DFT results

Within r²SCAN, LaLuO<sub>3</sub> (space group P3m1) (remark: doubtful: it includes the strain energy of another functional's geometry) is found to have an E<sub>form</sub> of -3.74 eV/atom.

ordered Zr<sub>0.5</sub>Ti<sub>0.5</sub>S<sub>2</sub> (space group P-4m2) was studied in DFT-LDA, where its E<sub>form</sub> equals -1.43 eV/atom.

Within GGA-PBEsol, tetragonal Ag<sub>2</sub>HgI<sub>4</sub> is found to have an E<sub>form</sub> of -0.43 eV/atom.

CuSnO3 (space group R32) was studied in DFT-LDA (remark: doubtful: it includes the strain energy of another functional's geometry), where its E<sub>form</sub> equals -1.40 eV/atom.

Within LAK, ordered WSi<sub>0.5</sub>Ge<sub>0.5</sub> (space group C2/m) is found to have an E<sub>form</sub> of 0.50 eV/atom.

ScSn<sub>3</sub>Ge<sub>4</sub> (space group Pm-3m) was studied in DFT-LDA, where its E<sub>form</sub> equals -0.01 eV/atom.

NaLaSn2O6 (space group P4/mmm) was studied in MACE-MPA-0 (machine-learned potential), where its E<sub>form</sub> equals -2.23 eV/atom.

Ca<sub>2</sub>NI (space group R-3m) was studied in SevenNet-0 (machine-learned potential), where its E<sub>form</sub> equals -1.27 eV/atom.